First-principles data

At the DD-PBE0 on HSE06 geometries level, the Hf_Al–Mg_Al center in alpha-Al₂O₃ (charge -1, spin 1/2, about C3 symmetry, nucleus: Al with 6 O at 1.85 to 1.98 Å, 5.07 Å from the atom with the most spin, mean of 3 alike) (remark: the isotropic part lacks core polarization) shows an isotropic component of the aluminum-27 hyperfine interaction of 2.85 MHz and a ²⁷Al dipolar hyperfine coupling b (A_∥ = a_iso + 2b) of 0.28 MHz.

According to PBEsol, the band of the O-H stretch of weakly hydrogen-bonded OH bonded to Si (4 modes per cell) at the reacting site before the step O-MoOCl3* + NH3 → O-MoOCl2(NH2)* + HCl (earlier: MoOCl4 binds at O-H and loses Cl as HCl) on SiO₂(101) (α-cristobalite, 4.9 single silanols/nm²) (1.6 nm² cell) has an average length of the stretching bonds of 0.977 Å.

According to LAK on r2SCAN geometries, a Ga atom (neighbours O at 1.87, 1.88, 1.88, 1.93 and 2.11 Å; nearest metal Ga at 3.12 Å; 5.09 Å from the defect) at an O vacancy with one H 3.4 Å away (charge 0; as H on metal; the missing O was bonded to 3 In and 1 Ga; the metals nearest to the vacant site are In at 1.6 Å, Ga at 2.2 Å, In at 2.3 Å, In at 3.3 Å and Ga at 3.6 Å) in amorphous In-Ga mixed oxide with a molar In-to-Ga ratio of 1:1 (remark: a learned potential made the glass; this form is never the stable one in HSE06) has a site-projected s spin magnetisation (PAW sphere) of 0.001 electrons, an atomic p spin population (PAW sphere) of 0.002 electrons and a d contribution to the atomic spin moment inside the PAW sphere of 0.001 electrons.

At the r2SCAN level, a Zn atom (bonded to 4 O; 2.35 Å from the defect) at interstitial H (charge +1; as a hydroxyl; nearest metals Zn at 2.3 Å, Zn at 2.4 Å, Zn at 2.5 Å, Zn at 2.6 Å and Zn at 3.1 Å) in amorphous In-Zn mixed oxide with a molar In-to-Zn ratio of 1:5 (remark: not checked against measurements; a learned potential made the glass; without the cell's charged background, about 0.2 eV higher per unit of positive charge; with the core hole its sign may differ) shows an initial-state zinc 1s core-electron binding energy minus its mean value in the film without defects of 0.16 eV and a Zn 1s binding energy shift in the initial-state approximation, relative to the same atom without the defect of 0.06 eV.

According to r2SCAN+rVV10 on rescaled PBEsol geometries, an atomic S adsorbate on the (0001)-oriented surface of Ru (P6₃/mmc) (unreconstructed, with the B step (close-packed, with a triangular microfacet), on the vicinal (01-19) surface with terraces 10.5 Å wide on average, between A and B steps in turn, one S per 8.1 Å of step, with S at the step, bonded to 1 Ru of the step's foot, 2 Ru of the terrace and 2 Ru of the step's edge) (remark: not checked against measurements) has an energy relative to the most stable terrace site of 0.12 eV.

According to r2SCAN, O vacancy near the amorphous La₂O₃/amorphous SiO₂ interface (5.9 Å into the amorphous SiO2 from interface 1, total charge 0, reaction: Si-Si + H2 → Si-H + H-Si) (remark: one path at one site in one model; only H's modes are counted; not checked against measurements) has a ΔE_ZPE‡ (forward, H) of 0.066 eV, a ZPE correction to the forward barrier (D) of 0.047 eV, a ZPE correction to the reverse activation energy (H) of -0.105 eV, a ΔE_ZPE,rev (D) of -0.075 eV, a zero-point energy of the products minus that of the reactants, with hydrogen of 0.171 eV and a zero-point energy contribution to ΔE of reaction, with deuterium of 0.121 eV.

At the r2SCAN+rVV10 level, Si(110), with one H on each top Si atom, after replacing 2.4 H per nm² by I (1.25 nm² cell) shows a Q_Bader (mean) of added I bound to 1 Si of -0.53 e and a mean I-Si bond length for added I bonded to 1 Si of 2.485 Å.

According to r2SCAN + a Boltzmann size-effect model, Ni₂AuSn₄ (R-3m) ((0001) top surface, current along [11-20], single crystal with fully diffuse surfaces) (remark: not checked against measurements; its bulk resistivity comes from a calculation that missed its lab check) has an electrical resistivity at T = 295 K for a square cross-section interconnect line with 5 nm width of 29.5 uOhm cm, an electrical resistivity at T = 295 K for a square cross-section interconnect line with 10 nm width of 18.6 uOhm cm and an electrical resistivity at T = 295 K for a square cross-section interconnect line with 20 nm width of 13.0 uOhm cm.

According to LAK on r2SCAN geometries, an O atom (bonded to 2 In and 2 Zn; 4.00 Å from the defect) at interstitial H (charge -1; as H on metal; nearest metals Zn at 1.6 Å, In at 1.9 Å, Zn at 2.7 Å, Zn at 3.0 Å and Zn at 3.1 Å) in amorphous In-Zn oxide (In:Zn = 1:3) (remark: such values missed their lab check; a learned potential made the glass; usually not the lowest form at this charge) has a C_Q (e²qQ/h) of ¹⁷O of 3.38 MHz.

At the r2SCAN level, an O atom (bonded to 3 In and 1 Zn; 3.35 Å from the defect) at an O vacancy (charge +2; the missing O was bonded to 2 In and 2 Ga; nearest metals In at 2.2 Å, Ga at 2.3 Å, Ga at 2.4 Å, In at 2.7 Å and Ga at 3.3 Å) in amorphous InGaZnO4 (remark: not checked against measurements; a learned potential made the glass; without the cell's charged background, about 0.2 eV higher per unit of positive charge; with the core hole its sign may differ) shows an initial-state oxygen 1s core-electron binding energy minus its mean value in the film without defects of 0.06 eV and an O 1s binding energy shift in the initial-state approximation, relative to the same atom without the defect of 0.09 eV.

According to RPBE, a 5-atom Mg cluster on Ta(110) (lowest form found, unreacted with the surface) (remark: the same calculation in r2SCAN+rVV10 missed its lab check) has an energy per atom to break the cluster up completely into isolated adatoms on the surface of 0.00 eV, an energy per atom relative to the bulk metal of -0.38 eV, an average binding energy per atom of the supported cluster, free-atom reference (positive = bound) of 1.72 eV and an energy required to break up into separate 3- and 2-atom clusters on the surface of 0.10 eV.

At the rev-vdW-DF2//r2SCAN+rVV10 level, the reaction Sn* + F* + H2O(g) → Sn(OH)* + HF(g) at a top Sn atom (originally bonded to 6 F) on SnF₄(001) surface (1.65 nm² cell) (remark: not checked against measurements) shows a ΔE_uptake of the ligand of -0.12 eV.

According to HSE06, a Li_Mg center in periclase (MgO) (net spin 1 μB at charge 0 and 0 μB at charge -1) (remark: such values missed their lab check) has an effective phonon energy ħΩ in charge state 0, along the 0/-1 configuration coordinate of 50 meV, a lattice relaxation energy in charge state -1, starting from the relaxed structure of charge state 0 of 1.17 eV, a Huang–Rhys S of the final charge state -1 after a vertical transition at the geometry of charge state 0 of 16, an effective phonon energy ħΩ in charge state -1, along the 0/-1 configuration coordinate of 65 meV and a 0 K emission peak width (FWHM) for capture of a CBM electron by the 0 charge state of 0.73 eV.

At the optB88-vdW//rev-vdW-DF2 level, N₂O coadsorbed with acac on Rh(111) (acac preadsorbed at 1.9 nm⁻²) (1.57 nm² cell, acac: acetylacetonate) (remark: the same calculation in rev-vdW-DF2 missed its lab check on clean surfaces; the clean surface's cell may differ in width) shows a change in adsorption energy relative to the clean surface (positive = weaker binding) of -0.15 eV.

At the LAK on r2SCAN geometries level, an O atom (bonded to 2 Ga and 1 Zn; 2.85 Å from the defect) at an O vacancy holding two H (charge +2; as one H on metal and a hydroxyl; the missing O was bonded to 3 Ga; nearest metals Ga at 1.6 Å, Ga at 2.6 Å, Ga at 3.0 Å, Ga at 3.3 Å and Ga at 3.3 Å) in amorphous Ga-Zn mixed oxide with a molar Ga-to-Zn ratio of 5:1 (remark: such values missed their lab check; a learned potential made the glass) shows a C_Q (e²qQ/h) of ¹⁷O of -5.44 MHz.

At the LDA level, a stack of two oppositely oriented CdCl₂ monolayers in the AbC CbA arrangement (sites lettered from the bottom, anions in capitals) (remark: not checked against measurements) shows a stacking energy with respect to AbC AcB of 45.61 meV per unit cell and an interlayer separation measured between the facing planes of atoms of 3.527 Å.

According to r2SCAN molecular dynamics, the recoil ejection of HfCl4 from the surface of initially clean amorphous HfO₂ in which O is replaced by 2 Cl, 5.0 per square nanometre (kick along the outward normal to the group HfCl4 as a whole with ligands that it shared with its neighbours, which has 1 Hf-O, 1 Hf-Cl and 1 Cl-Hf bonds to the surface and whose Hf lies 1.94 Å below the highest atom, 1.19 nm² cell at 0 K, one trajectory after a recoil of 2.581 eV) (remark: may be off, as the trajectory didn't conserve energy well; a learned potential made the glass) has a restoring force on HfCl₄ at 44.04 fs of 2.17 eV/Å, a restoring force on HfCl₄ at 104.04 fs of 0.26 eV/Å, a restoring force on HfCl₄ at 170.04 fs of 0.92 eV/Å, a restoring force on HfCl₄ at 254.04 fs of 0.29 eV/Å, a restoring force on HfCl₄ at 353.03 fs of 0.10 eV/Å and a restoring force on HfCl₄ at 458.03 fs of 0.11 eV/Å.

According to ωB97M-V/SMD//B3LYP-D4 with no outer waters, [MoO(OH)₃(H₂O)](aq) + C₂H₈O₇P₂(aq) = [MoO(C₂H₆O₇P₂)(OH)(H₂O)₂](aq) + H₂O (ligand, in any protonation state: 1-hydroxyethane-1,1-diphosphonate) (remark: not checked against measurements, and ωB97M-V/SMD's mean absolute error on binding constants is 9.3 log units) has a decimal logarithm of the equilibrium constant K at 25 °C of 9.6 and a standard free energy of reaction (ΔG°_r, 25 °C) of -54.5 kJ mol⁻¹.

At the DD-PBE0 on HSE06 geometries level, a Ga_P center in 3C-GaP (charge +1, spin 3/2, about Td symmetry, nucleus: P with 4 Ga at 2.35 to 2.36 Å, 7.72 Å from the atom with the most spin, mean of 12 alike) (remark: the ground state is unsure) shows a local spin population from Voronoi analysis of 0.017 electrons.

At the PBEsol level, sigma-9 (114)[1-10] symmetric tilt grain boundary in bcc W containing Ti (one solute atom per 0.85 nm²) (remark: only its sign in r2SCAN was checked against measurements) shows a Rice-Wang change in work of separation per solute atom, solute left in its as-cleaved position (negative if embrittling) of -0.10 eV.

At the rev-vdW-DF2 level, the reaction 72/5 CuAl(s) + [Al(N(CH3)2)3]2(g) → 8/5 Cu9Al4(s) + Al4C3(s) + 6 AlN(s) + 9 CH4(g) (remark: this method missed its lab check, putting depositions too far uphill) shows an electronic energy of reaction of -17.94 eV, a Gibbs reaction energy at 200 °C, all gases at 1 bar each of -23.33 eV, a Gibbs reaction energy at 300 °C, all gases at 1 bar each of -24.26 eV and a Gibbs reaction energy at 400 °C, all gases at 1 bar each of -25.19 eV.

According to HSE06, Ta on Al's site in wurtzite AlN (P63mc) (charge 0, spin 1, about C3v symmetry, nucleus: Al with 4 N at 1.89 to 1.97 Å, 4.62 Å from the atom with the most spin) has a ²⁷Al C_Q of 5.81 MHz, a nuclear quadrupole coupling asymmetry η of 0.00, a local spin population from Voronoi analysis of 0.003 electrons, a PAW-sphere p spin population of the atom of -0.001 electrons and an integrated d spin density inside the atomic PAW sphere of 0.001 electrons.

According to r2SCAN+rVV10, the reaction Hf* + 4 F* + 2 Zn(C2H5)2(g) → Hf vacancy + HfF2(C2H5)2(g) + 2 ZnF(C2H5)(g) at a top Hf atom (originally bonded to 6 F; already out on the surface, 6.3 Å from its lattice site) on fluorinated (-111) surface of monoclinic HfO₂ with 18.3 F atoms per nm² (in a rebuilt form of the surface, 1.31 nm² cell) (remark: this method missed its lab check on which materials etch; the surface has many rebuilt forms, and lower ones may exist; the surface is metastable, as it has a lower form) has an overall reaction energy per atom removed of 4.81 eV.

According to r2SCAN-D4//ωB97X-D3(BJ), the gas-phase dissociation In(NH2)(NHtBu)2 → In(NH2)(NHtBu) + NHtBu (remark: not checked against measurements) has a BDE at 0 K of 2.49 eV.

At the ωB97M-V/SMD//B3LYP-D4 level, the second intermediate in the aqueous cleavage of the Si-N bond of Si(NHSiH3)3-NH2 (a cluster model of silicon nitride) by NH3 (3 further explicit waters, etchant at 1 mol/L, associative path; at this point: adduct) shows a Wiberg bond index of the Si–N bond to the leaving group of 0.35, a q_IAO(central Si) of 1.71 e, an IAO charge on the leaving N of -0.77 e and a new-bond Si–O Wiberg index of 0.67.

At the PBEsol with a finer k-mesh on r2SCAN+rVV10 geometries level, a shorted capacitor of polar (Pca21) Hf0.5Zr0.5O2 (001) between W(110) electrodes (8 cation planes thick, ordered alloy, bcc W strained to fit the film, single domain, polarization counted from cubic fluorite, with Sn in place of all the outermost cations at its top interface, at the top electrode) (remark: the same calculation in r2SCAN+rVV10 missed its lab check; an interface reacted; includes any change in the interface's bonding) shows a ferroelectric modulation of the electron barrier height (polarisation away from minus towards the electrode) of -0.11 eV.

At the G0W0@ωB97X-D3(BJ)//ωB97X-D3(BJ) level, gaseous SnCpMe3 (name: (cyclopentadienyl)trimethyltin) (remark: not checked against measurements) shows a negative of the energy of occupied level 2 relative to vacuum, counted from the highest, degenerate levels grouped of 8.9 eV, a negative of the energy of occupied level 3 relative to vacuum, counted from the highest, degenerate levels grouped of 10.2 eV, a negative of the energy of occupied level 4 relative to vacuum, counted from the highest, degenerate levels grouped of 11.8 eV, a negative of the energy of occupied level 5 relative to vacuum, counted from the highest, degenerate levels grouped of 12.6 eV, a negative of the energy of occupied level 6 relative to vacuum, counted from the highest, degenerate levels grouped of 13.4 eV and a negative of the energy of occupied level 7 relative to vacuum, counted from the highest, degenerate levels grouped of 13.9 eV.

According to rev-vdW-DF2, an ordered monolayer of the sulfonic acid C6H6O3S (R-SO3H → RSO3* + H*, R = phenyl, H* on a surface anion) on β-Ga₂O₃, clean (010) surface (2.91 molecules per nm², 2 per cell) has a ⟨N_bonds⟩ (molecule–surface) of 1.5 per molecule and a bond length ⟨r(O_mol–Ga_surf)⟩ of 1.94 Å.

According to r2SCAN ΔSCF, an O atom (bonded to 2 Al at 1.80 to 1.95 Å and 1 Ta at 2.12 Å; 1.9 Å into the amorphous Al2O3 from the electrode's outer plane) in a stack of metal-insulator-metal stack (amorphous Al₂O₃, TaN(001) electrodes) (remark: atoms' shifts narrowly missed their lab check; one small model of the interface; the stack has a lower, rebuilt form; the shift's zero is unsure by a few tenths of an eV) has an O 1s core-electron binding energy shift (ΔCEBE), zeroed at the mean for amorphous Al₂O₃ lying 3 to 5.5 Å from the metal of -1.16 eV.

At the r2SCAN level, ZnO (P6₃mc) (wurtzite structure, in compression along [10-10], other stresses relaxed) shows a true stress in compression at 0.8% strain of 0.95 GPa, a true stress in compression at 2% strain of 2.30 GPa, a true stress in compression at 4% strain of 4.41 GPa, a true stress in compression at 6% strain of 6.35 GPa, a true stress in compression at 8% strain of 8.09 GPa and a true stress in compression at 10% strain of 9.50 GPa.

According to r2SCAN, Hf solute in Ti (P6₃/mmc) (remark: this method missed its lab check on differences between solutes; this route is in doubt) has a Q_vac (equilibrium, from the most stable site) of 2.74 eV.

According to HSE06-D3(BJ)//r2SCAN+rVV10, the reaction Y* + Al(C2H5)3(g) → [1 Al in Y's place]* + Y(C2H5)3(g) at a top Y atom (originally bonded to 5 O) on adsorbate-free Y₂O₃(111) (bixbyite) (1.94 nm² cell) (remark: not checked against measurements) has a conversion energy ΔE_conv of 3.33 eV.